[r²SCAN] arsenopyrite-type RhP2 in P21/c, neutral P vacancy, site 4e at 0.34 0.62 0.13, P-rich: formation energy = 3.25 eV
[r²SCAN] BiSrO3 in P21/c, neutral bismuth monovacancy, site 2d at 0.5 0 0.5, Bi-rich: formation energy = 3.98 eV